| compound | case | functional | remark | result |
|---|---|---|---|---|
| near-interfacial V_Si center in a SiO2-on-Si(110) stack | depth 8.6 Å in Si (interface 1), site coordinated by 4 Si | HSE06 | one site in one model; this method missed its lab check; includes rebonding | vertical CTL (-1 → -2) referenced to the Si VBM 1.30 eV; reorganization energy in the final charge state, q = -1 → -2 0.38 eV; vertical CTL (-2 → -1) referenced to the Si VBM 0.74 eV; reorganization energy in the final charge state, q = -2 → -1 0.18 eV; offset ΔQ of the potential energy minima in the configuration coordinate diagram, -1/-2 10.5 amu^½ Å |
| three-coordinated Si dangling-bond site (all three neighbours Si) near the interface of Al-doped HfO2/SiO2 on a Si(001) substrate | at a depth of 0.7 Å in Si, measured from interface 4 between its lower (001) face and SiO2 | HSE06 | one site in one model; this method failed its lab check | vertical CTL (+1 → 0) referenced to the Si VBM 0.35 eV; reorganization energy in the final charge state, q = +1 → 0 0.27 eV; offset ΔQ of the potential energy minima in the configuration coordinate diagram, +1/0 2.6 amu^½ Å |